Simulation summary

We ran PBEsol on In₂HfSiO₇ [Cm, No. 8] (remark: doubtful: it includes the strain energy of another functional's geometry) and found that its mixing energy relative to In₂Hf₂O₇ and In₂Si₂O₇ in the C2/m structure is 0.309 meV per atom.